Calculated properties

Sn2Si5GeC2 (Cm) / r²SCAN (remark: doubtful: the cell and its end members may not have kept one structure) / mixing enthalpy with respect to Cm SnSi₃C and Cm SnGe₃C: -32.04 meV per atom